Q: What does r²SCAN+rVV10//rev-vdW-DF2 give for IrCl(CO)2 adsorbed on the Al/Ir-terminated IrAl(110) surface (remark: the same calculation in rev-vdW-DF2 missed its lab check)?
A: The formation energy referenced to solid Ir and gas-phase CH4, H2O, HCl and H2 is 2.18 eV.

Q: What does LAK on r²SCAN geometries give for a Ga atom (bonded to 4 O; 2.78 Å from the defect) at an O vacancy (charge +2; the missing O was bonded to 3 In and 1 Ga; nearest metals In at 2.0 Å, In at 2.2 Å, Ga at 2.8 Å, In at 2.8 Å and In at 3.5 Å) in amorphous InGaZnO4 quenched at 270 K/ps (remark: such values missed their lab check; a learned potential made the glass; the structure isn't a minimum in HSE06; includes a lasting rearrangement of the glass)?
A: The ⁷¹Ga NMR quadrupolar coupling parameter C_Q is 21.2 MHz.

Task: estimate the PBEsol ΔSCF on r²SCAN+rVV10 geometries result for a Cl atom (bonded to B) of intact adsorbed BCl3 on bare m-HfO2(-111) surface (coverage 0.76 per nm²) (remark: not checked against measurements).
Answer: Cl 2p3/2 binding energy shift relative to Cl bonded to B in gas-phase BCl3 -2.56 eV

Q: What does B3LYP-D4/C-PCM give for the fourth transition state in the aqueous cleavage of the Si-O bond of Si(OSiH3)2(OH)-OSiH3 (a cluster model of SiO2) by water (3 further explicit waters, in pure water, associative path; at this point: Si-O breaks)?
A: The length of the Si–O bond to the leaving group is 2.301 Å and the magnitude of the imaginary frequency ν‡ is 123 cm⁻¹.

Q: What does r²SCAN+rVV10 give for one He atom in amorphous ZrO2 (at one cell's lowest site, centred 2.38 Å from the nearest atom of the undisturbed glass, closest contact He to O 2.41 Å, at rest) (remark: a learned potential made the glass)?
A: The q_Bader(He) is -0.03 e, the maximum displacement magnitude among the glass matrix atoms is 0.06 Å and the deformation energy of the glass is 0.01 eV.

Task: estimate the binary-encounter-Bethe (BEB) theory on Hartree-Fock orbitals with an ωB97M-V threshold result for gaseous RuBr(CO)2 (name: bromodicarbonylruthenium) (remark: not checked against measurements; Hartree-Fock's electronic state may differ from DFT's).
Answer: total electron-impact ionization cross section at 70 eV 13.5 Å², total electron-impact ionization cross section at 100 eV 13.4 Å², total electron-impact ionization cross section at 200 eV 11.0 Å², total electron-impact ionization cross section at 500 eV 6.68 Å² and total electron-impact ionization cross section at 1000 eV 4.11 Å²

Task: estimate the r²SCAN+rVV10 result for a surface W atom (bonded to 10 W, and to Mo of the adsorbate; level with the adsorbate-free surface's top heavy atom; one of 2 alike) beside reacted MoOCl4 (split into Cl2Mo (on W), O (on W) and 2 × Cl (on W)) on bare W(110) surface (coverage 0.88 per nm²) (remark: other products may be lower).
Answer: lower end of the W–W bond-length range 2.67 Å, longest W-W bond distance 3.18 Å and W–Mo(ads) bond length 2.44 Å

Q: What does LDA give for zinc blende AlN with La on 25% of the cation sites (stress-free, one quasi-random Al36La12N48 cell) (remark: not checked against measurements)?
A: The energy relative to the wurtzite phase is 98.4 meV per formula unit.

Task: estimate the HSE06 ΔSCF on r²SCAN geometries result for the O atom (of those within 4 Å) whose 1s level changes most at an O vacancy (charge +2) in amorphous In-Ga oxide (In:Ga = 1:5) (remark: not checked against measurements; a learned potential made the glass; without the cell's charged background, about 0.2 eV higher per unit of positive charge; some sites aren't minima in HSE06; some sites include a lasting rearrangement of the glass).
Answer: mean O 1s core-level binding-energy shift over 8 sites (relative to the O mean in the defect-free film) 0.31 eV, O 1s BE shift vs. the defect-free film's O mean (lowest of 8 sites) -0.92 eV and O 1s binding energy minus its mean over O atoms in the defect-free film, highest of 8 sites 1.01 eV

Task: estimate the LAK on r²SCAN geometries result for an O atom (bonded to 2 Ga and 2 Zn; 2.68 Å from the defect) at an O vacancy (charge 0; the missing O was bonded to 3 Ga; nearest metals Ga at 1.5 Å, Ga at 1.7 Å, Ga at 2.7 Å, Zn at 3.1 Å and Zn at 3.2 Å) in amorphous Ga-Zn-O with Ga:Zn = 1:1 (remark: such values missed their lab check; a learned potential made the glass).
Answer: ¹⁷O NMR quadrupolar coupling parameter C_Q -1.69 MHz

Q: What does r²SCAN give for oxygen vacancy (V_O) in the vicinity of the GeO2/Ge(001) interface (3.5 Å into the amorphous GeO2 from interface 2, at a site bonded to 2 Ge) (remark: one site in one model; shallow levels aren't counted)?
A: The charge state stable for all Fermi levels in the Ge band gap is 0.00 e.

Q: What does LAK on r²SCAN geometries give for an O atom (bonded to 2 In, 1 Ga and 1 Zn at 1.88 to 2.35 Å) in amorphous In-Ga-Zn oxide (In:Ga:Zn = 4:1:1) (defect-free, quenched sample 3) (remark: such values missed their lab check; a learned potential made the glass)?
A: The ¹⁷O NMR quadrupolar coupling parameter C_Q is 4.43 MHz.

Task: estimate the r²SCAN+rVV10 result for single Ti atom on freestanding 1T-PtS2 monolayer with two S vacancies at nearest sites on opposite faces (remark: this method missed its lab check; the empty opening is metastable; a lower state that displaces an atom of the sheet isn't counted).
Answer: −ΔE_ads at the most stable site, relative to the free atom 6.16 eV and adsorption energy at the most stable site relative to bulk Ti, negative if more stable than the bulk -1.28 eV

Q: What does r²SCAN ΔSCF on HSE06 geometries give for the mean line of the regular N atoms inside the amorphous Si2N2O in a stack of Si(001) with an overlayer of Si2N2O (remark: one small model of the interface)?
A: The N 1s core-level binding energy referenced to the Si VBM, calibrated against one measured line is 397.48 eV.

Q: What does rev-vdW-DF2 give for the reaction CH3CHCH* → CH2CHCH* + H* on Si-terminated TaSi2(10-12) (remark: this method missed its lab check)?
A: The barrier height from the adsorbed reactant to the transition state is 1.30 eV.

Task: estimate the rev-vdW-DF2 with spin-orbit coupling result for an antiparallel bilayer of boron phosphide on MoS2 in AbA Ba stacking (sites lettered from the bottom, anions in capitals, strained to a common lattice) (remark: not checked against measurements).
Answer: valence-band maximum (VBM) at K vs. vacuum above the slab -5.292 eV, layer-projected weight of the valence band maximum (VBM) on layer 1 from the bottom 2 %, layer-projected weight of the valence band maximum (VBM) on layer 2 from the bottom 98 %, conduction band edge at K with respect to the vacuum level above the slab -4.382 eV, layer 1 character of the conduction-band minimum (bottom layer = 1) 66 % and layer 2 character of the conduction-band minimum (bottom layer = 1) 34 %

Task: estimate the r²SCAN-D4//ωB97X-D3(BJ) result for the gas-phase dissociative ionization e⁻ + IrMe2 → IrMe⁺ + CH3 + 2 e⁻ (remark: not checked against measurements).
Answer: thermochemical threshold at 0 K 10.90 eV

Q: What does r²SCAN on r²SCAN+rVV10 geometries give for a Si atom (bonded to 3 Cl and Si, and to N of the surface) of intact adsorbed Si2Cl6 on β-Si3N4(0001) with 6.0 NH2 and 6.0 NH per nm² (coverage 0.67 per nm²)?
A: The net Bader charge of the silicon atom in the ground state is 2.36 e, the final-state partial charge on Si from Bader analysis, including the charge of the core hole is 1.43 e and the Bader electron gain ΔN of the adsorbate in response to core ionization (overestimates the transferred charge) is 0.31.

Q: What does r²SCAN+rVV10//rev-vdW-DF2 give for the surface reaction Al(CH3CH(CH2)CH3)F(ads) → Al(CH3CH(CH2)CH3)(ads) + F(ads) on NiAl(110) with Al/Ni termination (remark: this method puts whole depositions too far uphill)?
A: The reaction energy for separately adsorbed reactants and products is 0.86 eV.

Q: What does r²SCAN+rVV10 give for a free-standing (001) film of 4 cation layers cut from brookite (Pbca) TiO2 (indexed on a 9.2 × 5.4 × 5.1 Å cell, bare) (remark: not checked against measurements)?
A: The effective coordination number in cation layer 1 from the surface, averaged over both faces is 4.2 and the effective coordination number in cation layer 2 from the surface, averaged over both faces is 5.6.

Q: What does GGA-PBEsol give for the B step (close-packed, with a triangular microfacet) on the (111) surface of CoSi2 (fluorite structure, unreconstructed, terrace ending in a whole Si-Co-Si layer, one layer high, from the vicinal (331) surface with terraces 7.6 Å wide, lowest-energy edge termination in PBEsol at midway chemical potentials, whose least coordinated atom is Co with 6 neighbours, stoichiometric, for the Co atom with 7 neighbours within 2.76 Å)?
A: The outward displacement from the bulk position normal to the vicinal surface is 0.02 Å, the mean bond-length relaxation (d − d_bulk)/d_bulk is -0.6 % and the mean energy of the filled d states (EF set to zero) is -2.21 eV.

Task: estimate the HSE result for the O_i-Ge_Si complex in alpha-quartz silica (No. 154) (charge -1, spin 1/2, about C1 symmetry, nucleus: O with 2 Si at 1.59 to 1.62 Å, 4.49 Å from the atom with the most spin).
Answer: smallest-magnitude principal value of the ¹⁷O hyperfine tensor -6.02 MHz, principal component of A(¹⁷O) with the second-largest magnitude -6.09 MHz, ¹⁷O principal hyperfine coupling constant (largest in magnitude) -13.0 MHz and core correction A1c to the ¹⁷O Fermi-contact hyperfine coupling 1.57 MHz

Task: estimate the PBE0-D3(BJ)/SMD//B3LYP-D4 with 12 explicit outer waters result for the aqueous speciation reaction [MoO2(OH)2(H2O)] + C2H5NO2 = [MoO2(C2H4NO2)(OH)(H2O)] + H2O (ligand, in any protonation state: acetohydroxamate) (remark: not checked against measurements, and ωB97M-V/SMD's mean absolute error on binding constants is 1.8 log units).
Answer: log Keq at 25 °C 7.7

Task: estimate the r²SCAN result for S substituting for Cu at the coincidence interface of Al-terminated θ-CuAl2(001) with Ti(0001) (one solute atom per 1.08 nm², matched at 3:15 surface cells, rotated by 15°, Ti strained by 0.1% and -3.6%) (remark: this method missed its lab check; an idealized interface, with no sites tried inside the Ti; the partner has distorted; the host has moments that may be an artifact; the interface was relaxed in a higher electronic state; the conductor would break within itself first).
Answer: ΔW_sep per solute atom (Rice-Wang), solute on the Ti fracture surface, negative for embrittlement -1.62 eV and areal change in interface separation energy caused by the solute, solute left on the Ti surface -0.24 J m⁻²